crystal & space group & case & method & remark & ¹⁷⁷Hf isotropic hyperfine parameter a_iso [MHz] & ¹⁷⁷Hf anisotropic hyperfine parameter b (A∥ = a + 2b) [MHz] \\
\hline
monoclinic HfO2 & P21/c & F on O's site next to Nb on Hf's site, charge -1, spin 1/2, on the O site with 3 Hf at a mean 2.08 Å, about C1 symmetry, nucleus: Hf with 7 O at 2.08 to 2.25 Å, 3.21 Å from the atom with the most spin & HSE06 & hardly checked against measurements for such a metal; this charge is never the stable one; the isotropic part lacks core polarization & 6.49 & -2.38 \\